Computed values

We ran mBEEF on PtNi3Si2 in P4mm, No. 99 and found that its volume is 11.8 Å³ per atom.